Calculations on WBO3 in C2/c with Boltzmann equation in r2SCAN+U yield a relative contribution of phonon coherences to the lattice thermal conductivity at room temperature (BTE, r2SCAN+U) of 1.00 % and a r2SCAN+U BTE mode-averaged phonon linewidth normalized by frequency at room temperature of 0.60 %.

With r²SCAN, we obtain for Sc2TiPt6Al3 in I4/mmm a net spin moment of 0.00 Bohr magnetons per atom.